Calculated properties

When Ba2ScMoO6 (P42/mnm, No. 136) is calculated with r2SCAN+U, the bulk modulus K is 158 GPa.
We ran DFT (r2SCAN) on Ti2Zn (Cmcm, No. 63) and found that its volume-specific absorption cross-section σ_abs/V of a small sphere in H₂O (400–700 nm) is 12 μm²/μm³ and its volume-specific absorption cross-section σ_abs/V of a small sphere in H₂O (700–1350 nm) is 4.3 μm²/μm³.
We ran DFT (r2SCAN) on LiUO2(BO3) (P21/c, No. 14) and found that its VB1–VB2 splitting is 0.00 eV.
When LiInGaI3 (P21/m, No. 11) is calculated with r2SCAN+rVV10, the mean atomic volume is 35.9 Å³ per atom.
When AuSeO3 (P-1, No. 2) is calculated with r2SCAN+rVV10, the electron effective mass is 2.30 m0.
When AuGaS2 (Pc, No. 7) is calculated with DFT (r2SCAN), the mean atomic volume is 22.2 Å³ per atom.
When Sc6Si2BiSe3 (C2/m) is calculated with DFT (r2SCAN), the PDOS(EF) of scandium 3d orbitals per eV per atom of Sc is 0.38, the PDOS(EF) of silicon 3p orbitals per eV per atom of Si is 0.081, the PDOS(EF) of bismuth 6s orbitals per eV per atom of Bi is 0.001, the PDOS(EF) of bismuth 6p orbitals per eV per atom of Bi is 0.11 and the PDOS(EF) of selenium 4p orbitals per eV per atom of Se is 0.044.
When GeVTe6 (C2/m, No. 12) is calculated with r2SCAN+rVV10, the size of the V NMR quadrupolar coupling CQ is 3.09 MHz and the highest V NQR frequency is 0.651 MHz.
When Ra3ThTe7 (Imm2, No. 44) is calculated with r2SCAN+rVV10, the nearest-neighbour spacing d(Te–Te) is 2.77 Å, the NN Th–Te separation is 3.18 Å and the NN Ra–Te separation is 3.55 Å.
We ran DFT (r2SCAN) on Na2MgHf2S6 (C2/m, No. 12) and found that its shear modulus G is 29.4 GPa, its E is 72.4 GPa, its Poisson's ratio ν is 0.23, its mass per unit volume is 4.31 g/cc, its modulus of hydrostatic compression is 41.7 GPa and its AU is 1.0.
We ran DFT (r2SCAN) on Sr3Ga3Al8 (Immm, No. 71) and found that its lightness in the CIE L*a*b* color space is 84, its a* coordinate in CIELAB color space is -1, its yellowness (b*) is -2 and its chroma C* is 2.
We ran DFT (r2SCAN) on LaMg2AuSn (I4mm, No. 107) and found that its PDOS(EF) of lanthanum 5d orbitals per eV per atom of La is 0.77, its PDOS(EF) of lanthanum 4f orbitals per eV per atom of La is 0.077, its PDOS(EF) of gold 5d orbitals per eV per atom of Au is 0.049, its PDOS(EF) of tin 5s orbitals per eV per atom of Sn is 0.023 and its PDOS(EF) of tin 5p orbitals per eV per atom of Sn is 0.29.
We ran r2SCAN+rVV10 on C15H12CrN2O2S2 (P-1, No. 2) and found that its mean Bader atomic volume of nitrogen is 15.9 Å^3, its mean Bader atomic volume of hydrogen is 6.5 Å^3, its mean Bader atomic volume of chromium is 8.6 Å^3, its mean Bader atomic volume of carbon is 10.5 Å^3, its mean Bader atomic volume of oxygen is 20.3 Å^3 and its mean Bader atomic volume of sulfur is 19.4 Å^3.
We ran DFT (r2SCAN) on Sc2(HPO3)3 (P63/m, No. 176) and found that its hole effective mass in the ab plane is 33 m0 and its mh* (∥ c) is 12 m0.
When Ca2NiPdZn (Imm2) is calculated with DFT (r2SCAN), the imaginary dielectric function ε2 (interband only) at 3 eV is 8.2 and the imaginary dielectric function ε2 (interband only) at 5 eV is 3.6.
When MnFe2CuN (P4/mmm, No. 123) is calculated with DFT (r2SCAN), the lightness in the CIE L*a*b* color space is 75, the a* coordinate in CIELAB color space is -1, the yellowness (b*) is 7 and the chroma C* is 8.